First-principles data

With r²SCAN, we obtain for Y₂NiIn₈ [P4/mmm] a ρλ product along the least favorable axis of 27.1 ×10⁻¹⁶ Ω m². With r²SCAN, we obtain for HfGe [P6₃/mmc] a ρλ product along the least favorable axis of 53.7 ×10⁻¹⁶ Ω m². With r²SCAN, we obtain for Zr5GaSb2 [I4/mcm] a ρλ product along the least favorable axis of 40.0 ×10⁻¹⁶ Ω m². With r²SCAN, we obtain for Sc5Au4Sn [P4/mmm] a ρλ product along the least favorable axis of 22.4 ×10⁻¹⁶ Ω m² and a current spin polarization of -11 %. With r²SCAN, we obtain for Pt₃Sn₂ [Cmcm] a ρλ product along the least favorable axis of 19.3 ×10⁻¹⁶ Ω m². With r²SCAN, we obtain for SrLa₃Mg₄ [Pmmm] a ρλ product along the least favorable axis of 29.2 ×10⁻¹⁶ Ω m². Calculations on TaRh2Pt6 [P42/mnm] with r²SCAN yield a ρλ product along the least favorable axis of 10.2 ×10⁻¹⁶ Ω m². Calculations on La2CoC4 [Ibam] with r²SCAN yield a ρλ product along the least favorable axis of 55.3 ×10⁻¹⁶ Ω m² and a current spin polarization of 41 %. With r²SCAN, we obtain for Ti₆TaIn₃ [P2₁/m] a ρλ product along the least favorable axis of 58.3 ×10⁻¹⁶ Ω m² and a current spin polarization of 34 %. With r²SCAN, we obtain for V₂Ni₈As [C2/m] a ρλ product along the least favorable axis of 24.3 ×10⁻¹⁶ Ω m². Calculations on Mg₃Ga₂Al [Ibam] with r²SCAN yield a ρλ product along the least favorable axis of 25.3 ×10⁻¹⁶ Ω m². Calculations on AgOsOCl4 [P-1] with r2SCAN+rVV10 yield a ρλ product along the least favorable axis of 558 ×10⁻¹⁶ Ω m² and a current spin polarization of 22 %.